1. Cu (Fm-3m), Ta-B pair (Ta on Cu's site and interstitial B), 108-site supercell: RPBE on rescaled r2SCAN geometries (remark: not checked against measurements; the lone B has another site of nearly the same energy; only an order of magnitude, with no vibrational entropy) log10 of the equilibrium pairing constant (the pairs' concentration over the product of the lone atoms', all per host atom, in dilute solution at 100 °C) 6.3, log10 of the equilibrium pairing constant (the pairs' concentration over the product of the lone atoms', all per host atom, in dilute solution at 400 °C) 4.0